With r²SCAN, we obtain for K<sub>2</sub>Th(BO<sub>3</sub>)<sub>2</sub> in R-3m, No. 166 a mean Bader atomic volume of potassium of 19.1 Å3, a mean Bader atomic volume of thorium of 18.3 Å3, a mean Bader atomic volume of boron of 1.7 Å3 and a mean Bader atomic volume of oxygen of 17.0 Å3. With r²SCAN, we obtain for YSc<sub>2</sub>Cu in Pnma, No. 62 a mean Bader atomic volume of yttrium of 20.6 Å3, a mean Bader atomic volume of scandium of 20.1 Å3 and a mean Bader atomic volume of copper of 32.6 Å3. Calculations on Y<sub>8</sub>ZnIn<sub>3</sub> in P6<sub>3</sub>mc, No. 186 with r²SCAN yield a mean Bader atomic volume of yttrium of 20.7 Å3, a mean Bader atomic volume of zinc of 37.1 Å3 and a mean Bader atomic volume of indium of 44.2 Å3. Calculations on Ca<sub>2</sub>YNi<sub>4</sub>Ga<sub>2</sub> in C2/m, No. 12 with r²SCAN yield a mean Bader atomic volume of calcium of 13.9 Å3, a mean Bader atomic volume of yttrium of 17.2 Å3, a mean Bader atomic volume of nickel of 19.2 Å3 and a mean Bader atomic volume of gallium of 20.0 Å3. With r²SCAN, we obtain for Ra<sub>2</sub>InSbO<sub>6</sub> in Fm-3m, No. 225 a mean Bader atomic volume of radium of 24.2 Å3, a mean Bader atomic volume of indium of 11.3 Å3, a mean Bader atomic volume of antimony of 8.9 Å3 and a mean Bader atomic volume of oxygen of 13.2 Å3. Calculations on ZrRh<sub>4</sub>Al<sub>5</sub> in P4/mmm, No. 123 with r²SCAN yield a mean Bader atomic volume of zirconium of 17.2 Å3, a mean Bader atomic volume of rhodium of 22.2 Å3 and a mean Bader atomic volume of aluminum of 7.5 Å3. Calculations on WFeRu<sub>2</sub> in P4/mmm, No. 123 with r²SCAN yield a mean Bader atomic volume of tungsten of 13.8 Å3, a mean Bader atomic volume of iron of 10.5 Å3 and a mean Bader atomic volume of ruthenium of 15.2 Å3. Calculations on ordered Cd<sub>0.25</sub>Zn<sub>0.75</sub>O in P3m1, No. 156 with r²SCAN yield a mean Bader atomic volume of cadmium of 16.1 Å3, a mean Bader atomic volume of zinc of 10.8 Å3 and a mean Bader atomic volume of oxygen of 13.5 Å3.